Calculated properties

[HSE06] rhombohedral BTO (#160), molybdenum substituting for titanium (Mo(Ti)) (remark: this charge state isn't settled): distance from the Mo atom to its nearest neighbour, O (charge -4) = 2.09 Å, displacement of the Mo atom from the lattice site (charge -4) = 0.18 Å
[HSE06] baddeleyite-type hafnia, molybdenum substituting for hafnium (Mo(Hf)): distance from the Mo atom to its nearest neighbour, O (charge -4) = 2.09 Å, displacement of the Mo atom from the lattice site (charge -4) = 0.63 Å
[HSE06] rutile (titania), molybdenum interstitial (Mo(i)) (remark: the guest may have taken a host atom's site): distance from the Mo atom to its nearest neighbour, O (charge +4) = 1.81 Å